With RPBE//rev-vdW-DF2, we obtain for the reaction Al(CH3)3Cl* → Al(CH3)2Cl* + CH3* on Al-terminated NiAl(100) (remark: this method puts whole depositions too far uphill; a bond is so stretched that an adsorbate may be little more than its pieces) a reaction energy E_rxn, non-interacting separate adsorbates of -1.02 eV.
Calculations on the reaction Et* → CH2=CH2* + H* (ligand's decomposition on a metal; following C2H6 → Et* + H) on Al(111) surface, no adsorbates or surface termination groups (1.10 nm² simulation cell) with RPBE//r2SCAN+rVV10 (remark: not checked against measurements) yield a reaction energy (negative = exothermic) of 1.13 eV and a reaction energy to the product at the most stable site found of 1.21 eV.
Calculations on the reaction RhCl(CO)2* + BH2* → Rh(CO)2* + BH2Cl* on Rh(100) with optB88-vdW//rev-vdW-DF2 (remark: this method puts whole depositions too far uphill) yield a reaction energy E_rxn, non-interacting separate adsorbates of 0.51 eV.
With rev-vdW-DF2 on r2SCAN+rVV10 geometries, we obtain for the reaction Zn-O + HCl → Zn-Cl + H-O of one molecule with one Zn-O bond in glassy Zn₂SiO₄ (single 1.92 Å Zn–O bond, a low-TS, low-product choice, attacked Zn linked to 4 O, leaving O linked to 1 Si and 2 Zn at angles of 94° and 153° to the bond) (remark: the same calculation in r2SCAN+rVV10 missed its lab check on reaction energies; a learned potential made the glass; other bonds change too; the search is unsure in glasses with a metal; the molecule splits at another bond first; the attacked bond doesn't fully break; counted from a lower form of the glass) an energy change on reaction, starting from the free gas and the gas-free glass (negative when favoured) of -1.88 eV.